Simulation summary

An isolated sheet of Pt2STe3 was studied in WC, where its conduction band minimum below the vacuum level equals 4.31 eV.
The (010) face of Mg3SSe2 (Cc) (d_slab = 18.6 Å) was studied in r2SCAN+rVV10, where its conduction band minimum below the vacuum level equals 3.04 eV.
Within BEEF-vdW, the (11-20) face of ZnBaSi (P6_3/mmc) (d_slab = 4.3 Å) is found to have a conduction band minimum below the vacuum level of 2.58 eV.
Within r2SCAN+D3(BJ)-ATM, a neutral I vacancy (V_I) in a sheet of CuI (36-atom supercell) is found to have a conduction band minimum below the vacuum level of 5.00 eV.
Within mBEEF, the (001) face of V2NiO6 (C2/c) (d_slab = 5.3 Å) is found to have a conduction band minimum below the vacuum level of 6.74 eV.
Within DFT-PBEsol, the (100) face of tetragonal TlS (I4/mcm) (d_slab = 7.7 Å) is found to have a conduction band minimum below the vacuum level of 4.43 eV.
Within N12-SX, the (100) face of Hg3STe2 (I-4m2) (d_slab = 6.7 Å) is found to have a conduction band minimum below the vacuum level of 4.10 eV.
Within DFT-HSE06, the (010) face of HPbOI (Pnma) (d_slab = 4.2 Å) is found to have a conduction band minimum below the vacuum level of 2.49 eV.